Computed values

Q: What does MACE-MPA-0 (machine-learned potential) give for Mg2O6SiTi (R3, no. 146)?
A: The average volume per atom is 9.8 Å³ per atom.

Q: What does WC give for the lead zirconium titanium oxide Pb3ZrTi2O9 (Pmm2, no. 25)?
A: The average volume per atom is 13.2 Å³ per atom.